| Formula | System | Functional | A(¹³C) principal value (smallest in magnitude) [MHz] | A(¹³C) principal value (second largest in magnitude) [MHz] | A(¹³C) principal value (largest in magnitude) [MHz] | Core-polarization contribution to the ¹³C isotropic hyperfine coupling constant [MHz] |
|---|---|---|---|---|---|---|
| 4H-SiC | B substituting for Si, 4H polytype, charge 0, spin 1/2, on the hexagonal site of Si, about Cs symmetry, nucleus: C with 3 Si at 1.86 Å, with the most spin | HSE06 | 28.2 | 28.2 | 184 | -59.5 |